Computed values

compound; space group; case; theory; lowest zone-centre optic mode frequency (negative when imaginary) [1/cm]
Ru1 Ti7; I4/mmm; -; PET-OMat-S (machine-learned potential); 43.47
Al2 Fe1 Pd1; P4/mmm; at the lattice parameters of FeNiAl2; HSE12s; 185.4
Ag2 Cu1 Sn4; C2/m; -; PET-OMat-S (machine-learned potential); 39.89
C8H18As2O4; C2/m; -; rVV10; -89.97